DFT results

With r²SCAN+U, we obtain for AsCsF6Fe [C2] an electron mass (along b) of 1.4 m_e, an electron mass (normal to the ab plane) of 1.9 m_e and an electron mass (along a) of 2.1 m_e.
Calculations on ordered Ba3BiSb0.5P0.5 [P21/c] with r²SCAN+rVV10 yield an electron mass (at 19° from a) of 0.22 m_e, an electron mass (along b) of 0.23 m_e and an electron mass (at 19° from the normal to the ab plane) of 0.26 m_e.
With r²SCAN, we obtain for As3Be3Sc [R-3] an electron mass (in the ab plane) of 0.43 m_e and an electron mass (along c) of 0.96 m_e.
Calculations on HfZrO4 [P4/nbm] with r²SCAN yield an electron mass (in the ab plane) of 0.97 m_e and an electron mass (along c) of 0.81 m_e.
Calculations on LiMo2O8Sc [P-3m1] with r²SCAN yield an electron mass (in the ab plane) of 1.2 m_e.
Calculations on AsCMnNa2O7 [P21/m] with r²SCAN+U yield an electron mass (along b) of 0.65 m_e, an electron mass (along c) of 8.0 m_e and an electron mass (along a) of 40 m_e.
With r²SCAN+U, we obtain for CeH2CP2O6 [C2/m] an electron mass (along a) of 21 m_e.
With r²SCAN+U, we obtain for NiO6RhRu [P-31c] an electron mass (in the ab plane) of 2.4 m_e and an electron mass (along c) of 17 m_e.